Within r²SCAN+U, Ni4La4O11 (C2/c) is found to have a density of 7.03 g/cm³, an energy above competing phases of 42 meV/atom and a states at Fermi level of 0.01 per eV per atom.
Within DFT (PBE), Sc13Fe2Sb3 (P-6) is found to have a density of 4.44 g/cm³, an energy above competing phases of 47 meV/atom, a cohesive energy of 4.37 eV/atom and a states at Fermi level of 1.09 per eV per atom.